Simulation summary

| Formula | Functional | Remark | Bond dissociation energy at 0 K [eV] |
|---|---|---|---|
| reaction IrF2(OH)(g) → IrF2(g) + OH(g) | B2GP-PLYP-D3(BJ)//ωB97X-D3(BJ) | not checked against measurements | 2.60 |